PBEsol ΔSCF on r2SCAN geometries run on zinc-blende GaAs, substitutional phosphorus impurity at the gallium site, charge 0, atom: As with 1 P at 2.35 Å and 3 Ga at 2.48 to 2.50 Å, 2.4 Å from the defect (remark: such values missed their lab check; metastable, as the same atoms form a lower defect; one k-point can split like atoms by about 0.3 eV) finished: EB(As 3d) − EB(As 3d, perfect crystal) = 0.31 eV
PBEsol ΔSCF on HSE06 geometries run on overlayer of Al2O3 on (001)-oriented In0.5Ga0.5As terminated by arsenic atoms, As atom (bonded to 1 Al at 2.47 Å, 1 As at 2.55 Å, 1 Ga at 2.55 Å and 1 In at 2.75 Å; 2.5 Å from the defect's centre; 1.1 Å into the In0.5Ga0.5As from the interface) at an As dangling bond (backed by one Al, one Ga and one In) (charge +1; 0.9 Å into the In0.5Ga0.5As from the interface) in a stack (remark: atoms' shifts narrowly missed their lab check; one small model of the interface; the alloy is an ordered stand-in; atoms move off their sites; the defect has rebonded away from its first site) finished: As 3d CLS vs. the mean BE in the defect-free In0.5Ga0.5As interior = 0.43 eV, As 3d initial-state shift with respect to the average binding energy in the interior of the In0.5Ga0.5As without the defect = 0.47 eV, ΔEB(As 3d), final-state component, referred to the average line inside the In0.5Ga0.5As in the defect-free structure = -0.04 eV